Simulation summary

HSE06 predicts that Cs<sub>5</sub>Ta<sub>4</sub>ReOF<sub>28</sub> [P1] has a calculated band gap with SOC of 3.18 eV. HSE06 predicts that Gd<sub>3</sub>Au<sub>5</sub>O<sub>12</sub> [P-1] has a calculated band gap with SOC of 2.94 eV. HSE06 gives Ba<sub>2</sub>LaAgTi<sub>4</sub>O<sub>12</sub> [I4/mmm] a calculated band gap with SOC of 3.14 eV, a crystal density of 6.21 g/cm³ and a decomposition energy (negative if stable) of 51 meV/atom. r²SCAN's bands with HSE06's correction to the gap (with spin-orbit coupling) predicts that Ag3TaSe4 [P-43m] (temperature: 900, carriers: electrons, doping: 19) has a calculated band gap with SOC of 2.46 eV.